Simulation summary

With HISS, we obtain for CaInClBr2(110) in Cmcm (12.2 Å film) an ionization energy of 6.67 eV.
Calculations on GaSF in Pnnm with HISS yield a conduction-band effective mass of 0.36 m₀.
With HSE, we obtain for K4ThO4(010) in C2/m (3.7 Å film) a mean NN distance of 2.339 Å, an extent of the slab's atomic coordinates along the surface normal of 2.064 Å and a closest atom–atom distance of 2.124 Å.
With GGA-PBEsol, we obtain for neutral antisite Sc on the Zn sublattice (Sc_{Zn}) in ScZnVO4 in Imma (28-atom cell, from the pure elements) a formation energy E_f of -3.68 eV.
Calculations on the (100) surface of Zn2Ga2Al3 in C2/m (17.1 Å film) with HSE03 yield a WF of 4.25 eV.
Calculations on K2Pd3Se4(110) in Fmmm (5.5 Å film) with SevenNet-0 (machine-learned potential) yield a surface energy σ of 0.38 J m⁻².
Calculations on a neutral In vacancy (V_{In}) (site 2 of 5) in In2PAs in Pmm2 (32-atom cell, from the pure elements) with AM05 (remark: doubtful: it includes the strain energy of another functional's geometry) yield a formation energy E_f of 4.04 eV.
With PBEsol+DMFT, we obtain for a two-dimensional (2D) nanosheet of MnTa2S6 in C2/m (1 layer) a maximum dynamically screened moment of a d shell in the paramagnetic state of 1.448 μB, a largest equal-time local magnetic moment of any d shell of 2.153 μB and a ratio of the quasiparticle effective mass to the band mass of 2.702.
With r²SCAN, we obtain for the (11-20) surface of MgCrF6 in P312 (12.0 Å film) a largest single-site spin moment (m_max) of 1.845 μB.
With HSE, we obtain for an Al-on-Si substitution (Al_{Si}) in Ba2Ga3Si in P-6m2 (1 in 4) an energy of substitution of 0.02 eV.
With GGA-PBEsol, we obtain for Zr3SiC in Cmcm a formation energy from the elements of -0.88 eV/atom.
Calculations on Ga6AlAs7 in C2 with HSE yield a calculated maximum gap around the Fermi energy of 1.568 eV and a calculated energy gap between occupied and unoccupied states of 1.568 eV.
With v2-sregTM, we obtain for CaRhSb2(101) in P4/nmm (7.9 Å film) a WF of 4.31 eV.
With WC, we obtain for Cu4As(110) in I4/m (12.3 Å film) a calculated bandgap energy of 0.00 eV.
Calculations on the (100) surface of Hf4TiN5 in I4/m (7.0 Å film) with HSE yield a mean density of states in a window of roughly ±0.2 eV centred on E_F of 0.342 states/eV per atom.
Calculations on Rb2ZrCl4Br2(101) in I4/m (17.9 Å film) with GAM yield an EA of 3.40 eV.
Calculations on a neutral vanadium vacancy (Vac_{V}) in Zr2VAl3 in R-3m (24-atom cell) with GGA-PBEsol yield a mean density of states in a window of roughly ±0.4 eV centred on E_F of 0.893 states/eV per atom.
Calculations on a neutral Rb vacancy (V_{Rb}) in Rb2KMnF6 in I4/m (30-atom cell) with DFT-LDA yield a total spin magnetic moment of the cell of 11 μB and a largest single-site spin moment (m_max) of 3.805 μB.
With v2-sregTM, we obtain for Rh2In2Sn(100) in P4/mbm (3.5 Å film) a mean density of states in a window of roughly ±0.2 eV centred on E_F of 0.767 states/eV per atom.
With r²SCAN, we obtain for the (100) surface of Co2ZrGe2 in I4/mmm (5.7 Å film) a mean NN distance of 2.372 Å, an extent of the slab's atomic coordinates along the surface normal of 4.196 Å and a closest atom–atom distance of 2.212 Å.
With HISS+SOC, we obtain for In2PBi(110) in I-42d (8.9 Å film) an EA of 3.74 eV.
Calculations on Ta2VFe in Fm-3m with MACE-MPA-0 (machine-learned potential) (remark: without LO-TO splitting) yield a highest Γ-point phonon frequency of 223 cm-1.
With GGA-PBEsol, we obtain for K2PdH3Br in Amm2 a volume per atom of 18.3 A^3/atom.
Calculations on Y2Pt3ZnCd2 in Cm with HSE yield a mean density of states in a window of roughly ±0.4 eV centred on E_F of 0.386 states/eV per atom.
With HISS, we obtain for a neutral Cl vacancy (Vac_{Cl}) in CsCrVCl6 in P312 (27-atom cell) (remark: doubtful) a calculated maximum gap around the Fermi energy of 2.491 eV.
With HISS, we obtain for SrRhF6(11-20) in R-3m (10.8 Å film) a calculated bandgap energy of 2.60 eV.
Calculations on a Ga-on-Si substitution (Ga_{Si}) (site 1 of 6) in PtSi3As2 in P1 (1 in 18) with r2SCAN-L (remark: doubtful: it includes the strain energy of another functional's geometry) yield an energy of substitution of 0.26 eV.
With PBEsol+DMFT, we obtain for a neutral Al interstitial in TlMnAlF6 in P312 (27-atom cell) a maximum dynamically screened moment of a d shell in the paramagnetic state of 4.910 μB and a largest equal-time local magnetic moment of any d shell of 4.919 μB.
With PET-OMAD-S (machine-learned potential), we obtain for Sr2Y2Au2Se3S3 in Pm (remark: doubtful: the cell and its end members may not have kept one structure) a ΔH_mix relative to SrYAuSe3 (P21/m) and SrYAuS3 (P21/m) of 32.05 meV atom⁻¹.
With GGA-PBEsol, we obtain for a neutral Cu vacancy (V_{Cu}) (3-fold site) in MnCu2TeO6 in R3 (40-atom cell) (remark: doubtful) a total spin magnetic moment of the cell of 5 μB and a largest single-site spin moment (m_max) of 2.353 μB.
With SevenNet-l3i5+D3(BJ) (machine-learned potential), we obtain for the (11-20) surface of MgCd2ZnS4 in R3m (10.0 Å film) a surface energy σ of 0.61 J m⁻².
With HSE, we obtain for the (010) surface of TaIr5 in Cmmm (5.8 Å film) (remark: doubtful: it includes the strain energy of another functional's geometry) a surface energy σ of 2.95 J m⁻².